1. interstitial H near the interface of amorphous HfO2 on amorphous In2O3, 3.2 Å into the amorphous In2O3 from interface 1, bonded to 1 O at charge +1, bonded to 1 In at charge -1: hybrid DFT (HSE06) (remark: one site in one model; shallow levels aren't counted) thermodynamically stable charge state for all Fermi levels in the gap of amorphous In2O3 1 e